DFT results

1. an adlayer of ZrCp on Al-terminated D023-ZrAl3(110), 1.47 nm² cell: optB88-vdW//rev-vdW-DF2 (remark: not checked against measurements) E_form per adsorbate (mean, 0.7 nm⁻², reference states Zr(s), CH4(g), H2(g)) 3.42 eV, E_form per adsorbate (mean, 1.4 nm⁻², reference states Zr(s), CH4(g), H2(g)) 3.40 eV, E_form per adsorbate (mean, 2.0 nm⁻², reference states Zr(s), CH4(g), H2(g)) 3.41 eV, E_form per adsorbate (mean, 2.7 nm⁻², reference states Zr(s), CH4(g), H2(g)) 3.49 eV, E_form per adsorbate (mean, 3.4 nm⁻², reference states Zr(s), CH4(g), H2(g)) 3.74 eV, E_form per adsorbate (mean, 4.1 nm⁻², reference states Zr(s), CH4(g), H2(g)) 3.98 eV
2. adlayer of NiCp on Al-terminated Ni2Al3(10-11), A = 1.93 nm²: RPBE//rev-vdW-DF2 (remark: not checked against measurements) E_form per adsorbate (mean, 3.6 nm⁻², reference states Ni(s), CH4(g), H2(g)) 5.54 eV, E_form per adsorbate (mean, 4.7 nm⁻², reference states Ni(s), CH4(g), H2(g)) 6.32 eV
3. an adlayer of CN on Al/Ru-terminated RuAl(110), 1.01 nm² cell: r2SCAN+rVV10//rev-vdW-DF2 (remark: not checked against measurements; the slab's lower magnetic state isn't used) mean formation energy per adsorbate at 1.0 per nm², referenced to CH4(g), NH3(g) and H2(g) 1.86 eV, mean formation energy per adsorbate at 3.0 per nm², referenced to CH4(g), NH3(g) and H2(g) 1.91 eV, mean formation energy per adsorbate at 3.9 per nm², referenced to CH4(g), NH3(g) and H2(g) 1.88 eV, mean formation energy per adsorbate at 5.9 per nm², referenced to CH4(g), NH3(g) and H2(g) 2.02 eV, mean formation energy per adsorbate at 7.9 per nm², referenced to CH4(g), NH3(g) and H2(g) 2.05 eV, mean formation energy per adsorbate at 9.9 per nm², referenced to CH4(g), NH3(g) and H2(g) 2.54 eV
4. an adlayer of atomic P on Al/Cu-terminated θ-CuAl2(101), 1.41 nm² cell: RPBE//rev-vdW-DF2 (remark: not checked against measurements; the surface itself rearranges; may be far too high, as forms that rebuild the surface were set aside) average formation energy per adsorbed species at 10.7 per square nanometre, relative to PH3 and H2 in the gas phase -0.26 eV, average formation energy per adsorbed species at 12.8 per square nanometre, relative to PH3 and H2 in the gas phase -0.17 eV
5. adlayer of atomic Cu on Al/Cu-terminated η2-CuAl(001) (axes b < c < a), A = 1.23 nm²: RPBE//rev-vdW-DF2 (remark: not checked against measurements; lies above a mixture of thinner and denser layers in rev-vdW-DF2) mean energy of formation per adsorbate from Cu(s) at 2.4 per nm² 0.04 eV, mean energy of formation per adsorbate from Cu(s) at 4.1 per nm² 0.00 eV, mean energy of formation per adsorbate from Cu(s) at 10.6 per nm² 0.00 eV, mean energy of formation per adsorbate from Cu(s) at 12.2 per nm² 0.01 eV, mean energy of formation per adsorbate from Cu(s) at 14.6 per nm² 0.02 eV, mean energy of formation per adsorbate from Cu(s) at 16.2 per nm² 0.03 eV
6. an adlayer of atomic O on Al-terminated NiAl(100), 1.0 nm² cell: optB88-vdW//rev-vdW-DF2 (remark: not checked against measurements) integral formation energy per adsorbate at 1.0 nm⁻², referred to gaseous O2 -4.40 eV
7. Rh(100) with an adlayer of N atoms, A = 1.16 nm²: optB88-vdW//rev-vdW-DF2 (remark: the surface itself rearranges) integral formation energy per adsorbate at 8.6 nm⁻², referred to gaseous N2 -0.20 eV, integral formation energy per adsorbate at 10.3 nm⁻², referred to gaseous N2 0.03 eV, integral formation energy per adsorbate at 12.0 nm⁻², referred to gaseous N2 0.21 eV, integral formation energy per adsorbate at 13.8 nm⁻², referred to gaseous N2 0.34 eV